Within r2SCAN+SOC, In2GaAlSb3As (P1, triclinic) (remark: doubtful: it includes the strain energy of another functional's geometry) is found to have a mixing energy relative to In2GaAlAs4 and In2GaAlSb4 in the I-4 structure of 13.39 meV atom⁻¹.